Q: What does MACE-MPA-0 (machine-learned potential) give for Ca2SnSiO6 (C2/m) (remark: doubtful: the cell and its end members may not have kept one structure)?
A: The mixing enthalpy with respect to Cmcm CaSnO3 and Cmcm CaSiO3 is 41.41 meV per atom.